First-principles data

3-atom Ru cluster on TiN(111) capped by 1 ML NH occupying the N sites of the following layer, most favorable lying-down configuration
functional: r2SCAN+rVV10
remark: an idealized termination; the flat form isn't level
cluster charge by Bader (QTAIM) partitioning: 0.78 e
sum of the Hirshfeld spin moments of the cluster atoms: 2.7 μB
energy to detach the cluster from the support with its shape held frozen (positive if bound): 3.72 eV